Simulation summary

| Compound | System | Theory | Remark | Result |
|---|---|---|---|---|
| rearranged form of bare monoclinic HfO2(001), after replacing 5.7 O per nm² by S | 1.05 nm^2 surface supercell | r²SCAN+rVV10 | a rebuilt layer, which a real surface needn't reach; from a provisional projection | ICOHP_avg,before of retained Hf–O back bonds for surface Hf that ends up bonded to 2 added S -4.50 eV; back-bond strength as mean ICOHP after modification, intact Hf–O bonds of surface Hf bonded to 2 added S -4.54 eV |
| a rearranged form of bare β-Ga2O3(010), after replacing 5.1 O per nm² by S | 1.37 nm² cell | r²SCAN+rVV10 | from a provisional projection | ICOHP_avg,before of retained Ga–O back bonds for surface Ga that ends up bonded to 2 added S -4.27 eV; back-bond strength as mean ICOHP after modification, intact Ga–O bonds of surface Ga bonded to 2 added S -4.32 eV |
| initially clean bixbyite In₂O₃(111) after adsorption of 1.7 HCl/nm² | 1.78 nm^2 surface supercell | r²SCAN+rVV10 | from a provisional projection | ICOHP_avg,before of retained In–O back bonds for surface In that ends up bonded to 1 added Cl -3.83 eV; back-bond strength as mean ICOHP after modification, intact In–O bonds of surface In bonded to 1 added Cl -3.50 eV |
| α-cristobalite SiO₂(101) slab with 2.5 HF nm⁻² adsorbed on its F-covered face (initially 4.9 F nm⁻²) | 1.63 nm^2 surface supercell | r²SCAN+rVV10 | a rebuilt layer, which a real surface needn't reach; from a provisional projection | mean Si–O back-bond ICOHP on the unmodified surface (bonds that stay intact, surface Si later lifted and bonded to 1 added F) -9.11 eV; post-modification average ICOHP of the intact back-bonds to O from a raised surface Si coordinated to 1 added F -9.19 eV |